Computed values

Task: estimate the PET-OMat-S (machine-learned potential) result for NbPtNi (Imm2).
Answer: B$_{0}$ 216 GPa